DFT results

[r²SCAN] NiLi2Si2 (P-3m1, No. 164): formation enthalpy = -0.33 eV per atom
[r²SCAN+rVV10] SnIr2O6 (P-31m): formation enthalpy = -1.12 eV per atom